Simulation summary

rev-vdW-DF2 run on CuBa (R-3m, #166), (11-20) face, 8.7 Å slab (remark: doubtful: it includes the strain energy of another functional's geometry) finished: surface energy = 0.57 J/m²
GGA-PBEsol run on CaAu2GaAl (P4/nmm), (100) surface, 4.3 Å film finished: surface energy = 0.97 J/m²
GGA-PBEsol run on Fe2Ca2Ge2N (C2/m, #12), (010) face, 7.9 Å slab finished: surface energy = 1.67 J/m²
r²SCAN run on Pd5CoFe6 (Immm, #71), (001) face, 11.2 Å slab finished: surface energy = 1.84 J/m²
PET-OMat-S (machine-learned potential) run on Co3NiCu3 (I4mm), (100) surface, 6.2 Å film finished: surface energy = 2.14 J/m²
SevenNet-l3i5 (machine-learned potential) run on SnVNbTi (F-43m, #216), (110) face, 4.5 Å slab finished: surface energy = 1.01 J/m²
GGA-PBEsol run on Ti4MoBi (C2/m), (010) surface, 6.8 Å film finished: surface energy = 1.96 J/m²
HSE run on InAg8Au2 (C2/m, #12), (110) face, 7.9 Å slab (remark: doubtful: it includes the strain energy of another functional's geometry) finished: surface energy = 0.91 J/m²